Simulation summary

Ge(100)-(2×1) with H-Ge-Ge-H surface dimers (one H per dimer atom), HfCl4 adsorbed, 1.28 nm² slab cell, gas phase at 10 Pa; transition-state theory on optB88-vdW//r2SCAN+rVV10 (remark: not checked against measurements); base-10 logarithm of the equilibrium fractional coverage of the intact adsorbate at 250 °C, without reactions -7.1
bare tungsten(110), MoCl5 adsorbed on a full inhibitor layer of acetone (bound by acetone → C3H5O* + ½ H2; 4.7 per nm²), 1.48 nm² slab cell, gas phase at 10 Pa; transition-state theory on r2SCAN+rVV10 (remark: not checked against measurements; each molecule is taken to wait as the bound ion; the adsorbed precursor is ionized, so this holds only at about one per cell; with estimated vibrations); base-10 logarithm of the equilibrium fractional coverage of the intact adsorbate at 400 °C, without reactions -0.1